AlN with dual cation substitution by Zn (8.33%) and Si (8.33%) in the layered-hexagonal (h-BN-type) phase, layers held planar, in-plane lattice fixed to that of wurtzite (0001) at -3% biaxial strain, one Al$_{40}$Zn$_{4}$Si$_{4}$N$_{48}$ special quasirandom structure / HSE06 on r2SCAN+rVV10 geometries (remark: not checked against measurements) / valence-band maximum (VBM) position vs. that of the WZ film, with energies lined up at the anions: 0.60 eV / E$_{CBM}$ − E$_{CBM}$(wurtzite film), aligned at the anions: 0.09 eV
one Re atom on free-standing monolayer graphene with a V2 defect singly H-terminated at all 4 rim sites / HSE06+rVV10 on r2SCAN+rVV10 geometries (remark: the same calculation in r2SCAN+rVV10 missed its lab check; the highest hop lies on one face, not in the crossing) / energy change from an adatom on the pristine sheet to the transition state for crossing the sheet: -0.30 eV
SiH$_{2}$I/NiSi(111) adsorption system (Ni/Si-terminated, precovered with 2.6 Si atoms nm⁻²), surface cell area 1.16 nm² / optB88-vdW//rev-vdW-DF2 (remark: the same calculation in rev-vdW-DF2 missed its lab check on clean surfaces) / ΔE$_{f}$ (vs. SiH$_{4}$(g), HI(g), H$_{2}$(g)): -1.55 eV / adsorption energy relative to that on the clean surface (positive = destabilized): 0.33 eV
surface decomposition of Ru(CH$_{2}$CHCHCH$_{2}$)* to Ru* + CH$_{2}$CHCHCH$_{2}$* over Ru(10$\bar{1}$5) / r2SCAN+rVV10//rev-vdW-DF2 (remark: this method puts whole depositions too far uphill) / reaction energy for separately adsorbed reactants and products: -0.13 eV
gas-phase DEA channel PH$_{2}$(CH=CH2) + e⁻ → PH$_{2}$⁻ + C$_{2}$H$_{3}$ / ωB97M-V//ωB97X-D3(BJ) (remark: not checked against measurements) / minimum energy thermochemically required for the reaction at 0 K: 2.25 eV
underdense amorphous InGaZnO$_{4}$ of density 5.53 g/cm³, O atom (bonded to 1 In and 3 Zn; to 2 In and 2 Zn without the defect; 2.81 Å from the defect) at an O vacancy (charge 0; the missing O was bonded to 3 In and 1 Ga; nearest metals In at 2.2 Å, Ga at 2.2 Å, In at 2.4 Å, In at 2.8 Å and In at 3.0 Å) / HSE06 on r2SCAN geometries (remark: such values missed their lab check; a learned potential made the glass) / ¹⁷O quadrupole coupling C_Q (eQV_zz/h): 3.49 MHz
a 5-atom Ti cluster on bare ZrN(100), lowest flat-lying form / r2SCAN+rVV10 / shortest intracluster Ti–Ti distance: 2.79 angstrom / shortest distance to a surface N atom: 1.96 angstrom / total Bader charge of the cluster: 1.53 e / Hirshfeld-partitioned net spin moment on the supported cluster: 6.1 Bohr magnetons / adhesion energy of the cluster to the support, without cluster relaxation energy (positive = attractive): 14.29 eV
amorphous HfO$_{2}$ with a surface OH density of 6.7 nm⁻², F atom (bonded to C; one of 2 alike) of intact adsorbed CHF3, coverage = 0.84/nm2 / r2SCAN ΔSCF on r2SCAN+rVV10 geometries (remark: not checked against measurements; one small patch, and a learned potential made the glass) / F 1s core-electron binding energy shift (ΔCEBE) relative to F bound to C in an isolated CHF$_{3}$ molecule: -1.20 eV / F 1s CLS in the initial-state approximation, relative to F bonded to C in isolated CHF$_{3}$ molecules: 0.17 eV / electronic relaxation part of the fluorine 1s XPS shift, referenced to F attached to C in CHF$_{3}$ vapour: -1.37 eV
elementary step I2* → 2 I* on NiAl(110) with mixed Al/Ni termination / harmonic transition-state theory on rev-vdW-DF2 (remark: this method missed its lab check on barriers; no saddle, as the path falls straight to the products; a reactant or product has no intact minimum) / log10 of the backward rate constant in site⁻¹ s⁻¹ at 300 °C and unit coverages: 5.8
clean Cu(111), bis(cyclopentadienyl)ruthenium adsorbed on a full inhibitor layer of butanethiol (bound by BuSH → C4H9S* + ½ H2; 6.1 per nm²), 1.48 nm² supercell / r2SCAN+rVV10 / minimum distance between hydrogen atoms of the molecule and hydrogen atoms of the inhibitors: 2.20 angstrom / height of the precursor's Ru relative to the undisturbed layer's topmost non-H atom: 4.0 angstrom / adsorbate net charge from Bader analysis: 0.00 e
amorphous indium gallium zinc oxide with an atomic ratio of In:Ga:Zn = 1:1:4, O atom (neighbours Ga at 1.82 Å (which has 4 O), Zn at 1.98 Å (4 O), Zn at 1.99 Å (4 O); 2.93 Å from the defect) at an O vacancy holding one H (charge -1; as H on metal; the missing O was bonded to 1 In, 1 Ga and 2 Zn; nearest metals Zn at 1.6 Å, In at 1.6 Å, Zn at 2.1 Å, Zn at 2.4 Å and Ga at 2.9 Å) / LAK ΔSCF on r2SCAN geometries (remark: not checked against measurements; a learned potential made the glass; it may ionize in a larger cell; metals trap two of the electrons, and in HSE06 such forms are almost never as stable as charge +1; without the cell's charged background, about 0.2 eV higher per unit of positive charge) / O 1s core-level binding energy shift relative to the O average in the defect-free film: 0.21 eV
β polymorph of Si$_{3}$N$_{4}$ with 6.0 NH$_{2}$ and 6.0 NH per nm² on its (0001) facet, recoil ejection of NH from the surface, 11.26 eV center-of-mass recoil of NH along the outward normal, with its N atom 2.35 Å below the highest atom and 2 N-Si bonds to the substrate, cell area 1.50 nm², T = 0 K, one trajectory / r2SCAN molecular dynamics / potential energy change at 4.62 fs: 2.11 eV / potential energy change at 10.01 fs: 5.06 eV / potential energy change at 16.68 fs: 6.63 eV / potential energy change at 25.04 fs: 7.78 eV / potential energy change at 35.51 fs: 8.22 eV / potential energy change at 50.56 fs: 9.49 eV
GB diffusion of O in the Σ5 (210)[001] symmetric tilt GB of fcc Rh / r²SCAN (remark: this method missed its lab check) / segregation energy from the energetically most favorable site in bulk rhodium (negative if exothermic): -1.49 eV
the gas-phase dissociation RuCpCl(CO)⁺ → RuCp(CO)⁺ + Cl / ωB97M-V//ωB97X-D3(BJ) (remark: not checked against measurements) / dissociation energy D_0: 2.58 eV
amorphous indium gallium zinc oxide with an atomic ratio of In:Ga:Zn = 2:1:1, O atom (bonded to 1 In, 1 Ga and 1 Zn; 3.16 Å from the defect) at interstitial H (charge -1; as H on metal; nearest metals In at 1.9 Å, In at 1.9 Å, In at 2.9 Å, Zn at 3.3 Å and Ga at 3.4 Å) / r²SCAN (remark: such values missed their lab check; a learned potential made the glass; usually not the lowest form at this charge) / ¹⁷O quadrupole coupling C_Q (eQV_zz/h): 4.78 MHz / asymmetry parameter of the nuclear quadrupole interaction: 0.48
Hf$_{2}$PbC MAX phase, r2SCAN-optimized geometry / HSE06 / resistivity–mean free path product for transport along a, constant-λ approximation: 9.99 ×10⁻¹⁶ Ω m² / (ρ₀λ)_c, constant mean free path: 38.6 ×10⁻¹⁶ Ω m² / ρ×λ figure of merit (constant mean free path, from the isotropic average of the conductivity tensor): 13.3 ×10⁻¹⁶ Ω m²
an isolated pair of neutral Be and Bi atoms, lowest electronic state found, spin-unrestricted / scalar-relativistic r2SCAN / number of unpaired electrons (n$_{α}$ − n$_{β}$) at r = 0.15 Å: 1 / number of unpaired electrons (n$_{α}$ − n$_{β}$) at r = 0.2 Å: 1 / number of unpaired electrons (n$_{α}$ − n$_{β}$) at r = 0.25 Å: 1 / number of unpaired electrons (n$_{α}$ − n$_{β}$) at r = 0.3 Å: 1 / number of unpaired electrons (n$_{α}$ − n$_{β}$) at r = 0.35 Å: 1 / number of unpaired electrons (n$_{α}$ − n$_{β}$) at r = 0.4 Å: 1
bare GaAs(110), etch step HCl(g) → Cl (on 1 Ga) + H (on 1 As) (HCl splitting its H-Cl bond, starting over Ga and As), 1.35 nm² cell / transition-state theory on RPBE//r2SCAN+rVV10 (remark: not checked against measurements; a barrierless path may exist; a lower path may exist) / log10 of the rate of passage through the TS in s⁻¹ per free site from the gas-phase reactant at 1 Torr and 25 °C: -6.2 / log10 of the rate of passage through the TS in s⁻¹ per free site from the gas-phase reactant at 1 Torr and 250 °C: -2.4 / log10 of the rate of passage through the TS in s⁻¹ per free site from the gas-phase reactant at 1 Torr and 600 °C: -0.2
Ir(111) with an adatom, reaction Ir* + Hhfac(g) → Ir(hfac)* + 0.5 H2(g) at the added Ir atom (originally bonded to 3 Ir), 1.59 nm² surface cell / rev-vdW-DF2//r2SCAN+rVV10 (remark: not checked against measurements; its electronic state is in doubt) / reaction energy for uptake of the ligand: -1.72 eV
dissociation of adsorbed Si$_{2}$H$_{6}$ into adsorbed SiH$_{3}$SiH$_{2}$ and H on Mo-covered, Si-terminated tetragonal MoSi$_{2}$(112) (19.4 Mo nm⁻²), surface cell area 1.24 nm² / optB88-vdW//rev-vdW-DF2 (remark: the same calculation in rev-vdW-DF2 missed its lab check on clean surfaces' barriers; the surface itself rearranges; the layer rearranges into a lower form than its reference; only an estimate, as no saddle converged) / transition-state energy referenced to the vapor-phase reactant: -3.15 eV
SiC (P6$_{3}$mc), γ-line for a rigid shift of 1/3[1$\bar{1}$00] on the (0001) plane, polytype 6H, slip plane belonging to the glide set / PBEsol on r2SCAN geometries (remark: not checked against measurements) / unstable stacking fault energy γ$_{usf}$ with relaxation only normal to the slip plane: 2969 mJ/m² / generalized stacking fault energy (GSFE) at the end of the slip path, relaxed only normal to the fault plane: 3.0 mJ/m²
amorphous In-Ga-Zn oxide (In:Ga:Zn = 1:2:1), O atom (neighbours Ga at 1.92 Å (which has 4 O), Zn at 1.99 Å (4 O), Ga at 2.06 Å (3 O), In at 2.39 Å (6 O); 3.6 Å from the defect) at an O vacancy (charge 0; the missing O was bonded to 3 Ga; nearest metals Ga at 1.6 Å, Ga at 1.8 Å, Ga at 2.4 Å, Zn at 2.7 Å and Ga at 3.5 Å) / r2SCAN with half a core hole (remark: such values missed their lab check; a learned potential made the glass) / O K-edge absorption onset shift relative to the same atom without the defect: 0.16 eV / O K-edge XANES centroid shift (same atom, with defect minus without): -0.29 eV
isolated Bi atom on free-standing monolayer 1H-MoS$_{2}$ containing a tilt grain boundary of misorientation angle 21.8° made of 5- and 7-membered rings with S-S homoelemental bonds, at the saddle point for penetration through the sheet / r2SCAN+rVV10 (remark: the spin state depends on the k-mesh) / μ_Bi (Hirshfeld): 0.06 Bohr magnetons / total magnetisation: 3 Bohr magnetons
Ca$_{7}$Ni$_{4}$Sn$_{13}$ (P4/m), r2SCAN-optimized geometry / r2SCAN + Boltzmann transport with a constant mean free path (remark: not checked against measurements) / transverse orbital magnetoresistance Δρ/ρ at Bλ = 100 T nm (averaged over three axes): 4.1 % / transverse orbital magnetoresistance Δρ/ρ at Bλ = 1000 T nm (averaged over three axes): 84 % / longitudinal orbital MR (three-axis average, field × mean free path = 100 T nm): 2.0 % / longitudinal orbital MR (three-axis average, field × mean free path = 1000 T nm): 22 %
aqueous [Ru(H2O)6]²⁺, octahedral, singlet / ωB97M-V/SMD//B3LYP-D4 with 12 explicit outer waters (remark: a structure keeps a stray imaginary mode) / avg. total IAO charge on outer H₂O: 0.61 e
gas-phase dissociation c-C4F8O⁺ → C4F7O⁺ (SMILES F[C]1OC(F)(F)C(F)(F)C1(F)F) + F, parent molecule: octafluorotetrahydrofuran / ωB97M-V//ωB97X-D3(BJ) (remark: not checked against measurements) / dissociation energy D_0: 1.63 eV
amorphous In-Ga-Zn oxide (In:Ga:Zn = 1:1:2), H atom (neighbours Zn at 1.69 Å (which has 3 O), In at 1.80 Å (4 O); nearest O at 2.59 and 2.70 Å) at an O vacancy holding two H (charge 0; as two H on metals; the missing O was bonded to 3 In and 1 Zn; nearest metals In at 2.1 Å, Zn at 2.3 Å, In at 2.5 Å, In at 2.6 Å and Zn at 3.4 Å) / HSE06 on r2SCAN geometries (remark: such values missed their lab check, which had only other elements; a learned potential made the glass; includes a lasting rearrangement of the glass) / ²H quadrupole coupling constant C_Q: 0.063 MHz / asymmetry parameter of the nuclear quadrupole interaction: 0.49
clean Mo(110), ordered monolayer of the amine C18H39N (R-NH2 → RNH2*, R = octadecyl), Γ = 4.77 molecules nm⁻², 1/cell / r2SCAN+rVV10 on rev-vdW-DF2 geometries (remark: this kind of calculation missed its lab check; such changes were mostly too negative) / coating-induced work function change: -2.91 eV
aqueous species Co(C$_{2}$H$_{3}$O$_{2}$)(H$_{2}$O)$_{5}$²⁺, octahedral, singlet, ligand bound by 1 carboxyl O; ligand, in any protonation state: acetate / ωB97M-V/SMD//B3LYP-D4 with no outer waters / HOMO eigenvalue: -10.958 eV / lowest virtual orbital energy ε$_{L}$ (possibly a diffuse state): -1.095 eV / ΔG$_{solv}$ (implicit solvent): -965.4 kJ/mol / dipole moment μ about the centre of mass: 14.52 D
α-cristobalite SiO$_{2}$(101) with 4.9 Q3 silanols (single Si-OH) per nm², reaction O-Hf(NEtMe)3* + NH2 → O-Hf(NEtMe)2(NMeCHMe)* + NH3 (hydrogen abstraction by a radical; following O-H* + Hf(NEtMe)4 → O-Hf(NEtMe)3* + HNEtMe; the grafted Hf is bonded to one O and one OH of the surface), 1.63 nm² surface cell / rev-vdW-DF2//r2SCAN+rVV10 (remark: not checked against measurements) / adsorption energy before reaction (negative if bound): -0.22 eV / overall reaction energy, from separated reactants to separated products: -1.02 eV / energy change from separated reactants to products still adsorbed on the surface: -1.14 eV / desorption energy of the gaseous product: 0.12 eV
the product complex of the gas-phase protolysis Rh(acac)3 + HI → Rh(acac)2I + Hacac, singlet; Hacac: acetylacetone (enol), acac: acetylacetonate / r2SCAN-D4//ωB97X-D3(BJ) (remark: not checked against measurements) / H − H(separated reactants) at 298 K: -52.7 kJ/mol
gas-phase dissociation AlMe(NEt2) → Al(NEt2) + CH3 / CCSD(T)//ωB97X-D3(BJ) (remark: not checked against measurements) / dissociation energy at 0 K: 1.66 eV